{"compound": "cubic MnIrCoGe", "space_group": "F-43m", "system": "P = 12 GPa", "method": "v2-sregTM", "magnetization M [μ_B/atom]": 1.25}
{"compound": "Ba2LaRuO6", "space_group": "P-1", "system": "at 16 GPa", "method": "MS-B86bl", "remark": "not the ground state", "magnetization M [μ_B/atom]": 0.30}